We ran HSE06 on r2SCAN+rVV10 geometries on centrosymmetric orthorhombic (Pbcn) Hf0.5Zr0.5O2 with Mg dopants on 3.12% and W dopants on 3.12% of the metal sites (σ = 0, single SQS configuration, Hf15Zr15MgWO64) (remark: not checked against measurements) and found that its theoretical band gap (counting any defect levels) is 4.43 eV. When the etch step (*N)(*O)2Si(NH2) + HF(g) + H2O(g) → (*N)(*O)SiF(NH2) + *OH + H2O(g) (HF breaking the Si-O back bond, with H2O as the proton's relay) on amorphous Si2N2O with 1.7 NH2, 3.4 OH and 3.4 NH per nm² (at the Si that starts bonded to O at 1.63, O at 1.64, N at 1.71 and N at 1.72 Å, whose 1.63 Å bond breaks, 1.18 nm² cell) is calculated with r2SCAN+rVV10 (remark: not checked against measurements; one patch of a glass that a learned potential made; one site of one small amorphous model; the surface is metastable, as it has a lower form), the co-adsorption energy of both molecules before reaction (negative if bound) is -1.72 eV and the reaction energy (from the separated reactants to the separated products, at the best site found) is -0.65 eV. We ran RPBE on r2SCAN geometries on P_i in amorphous Ta4N (largest-void insertion with ionic relaxation, mean of the per-site values) (remark: not checked against measurements; a learned potential made the glass) and found that its solution energy (against bulk P) is -2.20 eV. We ran DFT-LDA on the 16-formula-unit anatase TiO2 cell containing 1 Lu_Ti and 1 F_O (lowest-energy arrangement from the search, unstressed, space group Pmm2 (No. 25), ideal-anatase axes a ≤ b, single-domain, T = 0 K, strain held fixed) (remark: the same calculation in r2SCAN+rVV10 missed its lab check; functionals disagree on whether it's polar; the cell is polar, so this may be a frozen ferroelectric's response) and found that its mean static permittivity is 54.6, its static permittivity along a is 46.4, its static permittivity along b is 92.4 and its static permittivity along c is 25.1. When gaseous Co(EtCp) (name: (ethylcyclopentadienyl)cobalt) is calculated with G0W0@ωB97X-D3(BJ)//ωB97X-D3(BJ) (remark: not checked against measurements), the binding energy of occupied level 13 (counted from the highest, with levels of like energy grouped) is 12.9 eV, the binding energy of occupied level 14 (counted from the highest, with levels of like energy grouped) is 13.3 eV, the binding energy of occupied level 15 (counted from the highest, with levels of like energy grouped) is 13.3 eV, the binding energy of occupied level 16 (counted from the highest, with levels of like energy grouped) is 14.4 eV, the binding energy of occupied level 17 (counted from the highest, with levels of like energy grouped) is 15.2 eV and the binding energy of occupied level 18 (counted from the highest, with levels of like energy grouped) is 16.4 eV. When an O atom (bonded to 2 Si at 1.67 to 1.68 Å and 1 Hf at 2.38 Å; 2.6 Å from the defect's centre; 1.5 Å into the amorphous SiO2 from the interface) at interstitial H (charge -1; 1.8 Å into the amorphous SiO2 from the interface) in a stack of a-HfO2-coated a-SiO2 is calculated with r2SCAN ΔSCF on HSE06 geometries (remark: atoms' shifts narrowly missed their lab check; one small model of the interface; includes this model's interface dipole), the core-level O 1s binding-energy shift (relative to the mean line inside the amorphous HfO2 without the defect) is 1.60 eV. We ran r2SCAN+rVV10 on a C atom (bonded to 3 H and C; one of 2 alike) of intact adsorbed AlMe2(OiPr) on Si(100)-(2×1), with one F on each dimer atom (coverage 0.85 per nm²) (remark: at best metastable, as a reacted form is lower) and found that its bond length C-H is 1.09 Å, its bond length C-C is 1.51 Å and its height above the adsorbate-free surface's top heavy atom is 1.5 Å. When an H atom (of a hydroxyl; nearest O at 0.983 and 1.79 Å; its O has Zn at 2.06 Å (which has 4 O), In at 2.20 Å (6 O), In at 2.32 Å (6 O)) at interstitial H (charge +1; as a hydroxyl; nearest metals Zn at 2.4 Å, Ga at 2.4 Å, In at 2.6 Å, In at 2.6 Å and In at 2.7 Å) in amorphous oxide with a metal composition of In:Ga:Zn = 1:2:1 is calculated with HSE06 on r2SCAN geometries (remark: such values missed their lab check, which had only other elements; a learned potential made the glass), the quadrupole coupling C_Q of ²H is 0.237 MHz and the field-gradient asymmetry η is 0.02. We ran HSE06-D3(BJ)//r2SCAN+rVV10 on the reaction NH2* + H2S → SH* + NH3 (surface group's replacement) on amorphous Si3N4 with 4.3 NH2 and 4.3 NH per nm² (1.16 nm² supercell) (remark: not checked against measurements; its edge-sharing tetrahedra may be unusually reactive; one patch of a glass that a learned potential made) and found that its reaction energy (from the separated reactants to the separated products) is -0.15 eV. When an O atom (bonded to 2 In and 1 Ga; 1.90 Å from the defect) at interstitial H (charge -1; as a hydroxyl; nearest metals Ga at 2.4 Å, In at 2.5 Å, In at 2.6 Å, Ga at 3.1 Å and In at 3.2 Å) in a-InGaO (In:Ga = 1:1) is calculated with r2SCAN meta-GGA (remark: not checked against measurements; a learned potential made the glass; metals trap two of the electrons, and in HSE06 such forms are almost never as stable as charge +1; includes a lasting rearrangement of the glass; without the cell's charged background, about 0.2 eV higher per unit of positive charge; with the core hole its sign may differ), the initial-state O 1s binding-energy shift (relative to its element's mean in the defect-free film) is 0.07 eV and the initial-state O 1s binding-energy shift (relative to the same atom without the defect) is -0.14 eV. When the band of the torsion of OH bonded to Si (mixed with the bend of OH bonded to Si; one mode per cell) at the reacting site after the step O-HfI3* + NH3 → O-HfI2(NH2)* + HI (earlier: HfI4 binds at O-H and loses I as HI) on α-cristobalite SiO2(101) with 4.9 single silanols per nm² (1.6 nm² cell) is calculated with rev-vdW-DF2 (remark: such values missed their lab check in r2SCAN+rVV10; the product may have lower forms), the harmonic wavenumber is 857 cm-1. We ran r2SCAN ΔSCF on r2SCAN+rVV10 geometries on a Cl atom (in AlCl2; bonded to Al; accepting an H bond from N; one of 2 alike) of the adsorbed product of the step N-H* + AlCl3 → N-AlCl2* + HCl on NH-terminated TiN(111) (1 ML of NH on the sites of the next N layer) (surface concentration Γ = 1.08 nm⁻²) (remark: its lab check passed, but had no case like this; an idealized termination; the product may have lower forms) and found that its core-level Cl 2p3/2 binding energy (from the Fermi level, calibrated to one measured line) is 199.21 eV. We ran r2SCAN+rVV10//rev-vdW-DF2 on H2O* → OH* + H* on Mo(110) already carrying 1.7 × 10¹⁴ C6H6/cm² (surface cell area 1.75 nm²) (remark: the same calculation in rev-vdW-DF2 missed its lab check on clean surfaces' barriers) and found that its activation barrier from the adsorbed reactant is 0.38 eV and its reverse activation barrier from the separately adsorbed products is 1.91 eV. When the reaction SnCl2(g) + H* → SnHCl2* (insertion in a surface bond) at a surface Sn atom next to Ge on Ge(001)-(2×1):H (2.56 nm² surface cell) is calculated with r2SCAN+rVV10, the Sn-Sn distance at the transition state (a bond that the reaction forms) is 2.92 Å, the Sn-H distance at the transition state (a bond that the reaction forms) is 1.89 Å, the Sn-H distance at the transition state (a bond that the reaction breaks) is 2.22 Å and the lower bound on the transition state's imaginary frequency is 165 cm-1. When an ordered alloy formed by replacing 1 out of every 16 Ru atoms with Y in Ru (P63/mmc) (cell formula Ru15Y, SG P-6m2, charge 0, tensile axis [0001], other σ_ij = 0) is calculated with r2SCAN meta-GGA (remark: not checked against measurements; run without spin, though a magnetic state lies lower at the highest stress; earlier instabilities weren't tested; the pure host has one before its peak), the ideal tensile strength (first peak of the true stress) is 28.4 GPa, the engineering tensile strain at the peak stress is 17.5 % and the change in the ideal tensile strength from the pure host's is -37.6 %. We ran DD-RSH-CAM on a palladium dopant on a magnesium site in ordered Mg0.25Zn0.75Se (P-43m) (alloy with ordered site occupancies) (remark: less sure for a partly filled d or f shell) and found that its transition level above valence band (+1/0) is 0.71 eV, its transition level below conduction band (+1/0) is 2.66 eV, its transition level above valence band (0/-1) is 1.74 eV and its transition level below conduction band (0/-1) is 1.64 eV. We ran CCSD(T)//ωB97X-D3(BJ) on the gas-phase dissociative ionization e⁻ + Se(NH2)(NEt2) → Se(NEt2) + NH2⁺ + 2 e⁻ (remark: not checked against measurements) and found that its thermochemical threshold energy at 0 K is 13.33 eV. We ran HSE06 hybrid DFT on O_i near the a-HfO2/a-InGaZn4O7 interface (4.0 Å inside a-InGaZn4O7 from interface 2, coordinated by 1 O (q = +2) or 4 Zn (q = -2)) (remark: one site in one model; the glass itself may hold the carrier; this method missed its lab check; includes rebonding) and found that its mass-weighted displacement ΔQ between the charge states (0/-2) is 16.1 amu^½ Å. When a vacancy of Te in ZnTe (F-43m) (net spin 0 μB at charge +2 and 1 μB at charge +1) is calculated with HISS (remark: one charge is never the lowest (negative U); this method missed its lab check), the transition level above valence band (+2/+1) is 1.79 eV and the transition level below conduction band (+2/+1) is 0.84 eV. We ran r2SCAN+rVV10 on the etch step (*Ge)(*GeH)2Ge• + C2F6(g) → (*Ge)(*GeH)2GeF + CF3(CF2)(g) (the dangling bond taking F from C2F6) on (110)-oriented germanium in which every top surface atom carries one H atom (1.36 nm² surface cell) and found that its zero-point correction to the activation barrier (from the adsorbed state) is -0.08 eV, its zero-point correction to the transition-state energy (relative to the separated reactants) is -0.07 eV, its zero-point correction to the adsorption energy before reaction is 0.01 eV and its zero-point correction to the reaction energy (from the separated reactants to the separated products) is -0.07 eV. We ran LAK on r2SCAN geometries on a Zn atom (bonded to 4 O; 3.23 Å from the defect) at interstitial H (charge +1; as a hydroxyl; nearest metals Ga at 2.3 Å, Zn at 2.5 Å, In at 2.6 Å, Ga at 3.0 Å and In at 3.2 Å) in amorphous oxide with a metal composition of In:Ga:Zn = 2:3:1 (remark: such values missed their lab check; a learned potential made the glass; the sign means little, as η is near 1) and found that its quadrupole coupling C_Q of ⁶⁷Zn is -7.1 MHz. We ran r2SCAN meta-GGA on a scandium dopant on a nickel site in Al3Ni2 (P-3m1) (chemical potentials bounded by the elemental phases or spontaneous vacancy formation, competing compounds not considered) (remark: not checked against measurements; may not be converged with the cell's size) and found that its solution energy (Ni-rich, Sc from bulk Sc) is 3.46 eV and its solution energy (Al-rich, Sc from bulk Sc) is 1.86 eV. When an iridium interstitial in wurtzite GaN (P63mc) (charge 0, spin 1/2, about Cs symmetry, nucleus: Ga with 2 N at 1.85 to 1.88 Å and 1 Ir at 2.21 Å, 2.21 Å from the atom with the most spin) is calculated with PBEsol on HSE06 geometries (remark: the isotropic part lacks core polarization), the isotropic ⁶⁹Ga hyperfine coupling a is -41.3 MHz and the axial ⁶⁹Ga hyperfine coupling b (A∥ = a + 2b) is 0.46 MHz. When interstitial H (charge -1; with two electrons trapped on metals) in amorphous In-Ga-Zn oxide (In:Ga:Zn = 1:4:1) is calculated with r2SCAN meta-GGA (remark: not checked against measurements; a learned potential made the glass; with the core hole its sign may differ; some sites may ionize in a larger cell; some sites aren't minima in HSE06; most sites include a lasting rearrangement of the glass; most sites are probably less stable than at charge +1), the scatter (1σ) of the initial-state O 1s binding-energy shift (among 34 sites, each averaged over the O other than a hydroxyl's within 4 Å of the defect, relative to the same atoms without it) is 0.11 eV.